- intermetallic Fe3GaAl in R-3m, No. 166: DFT (r2SCAN) formation enthalpy -0.07 eV atom⁻¹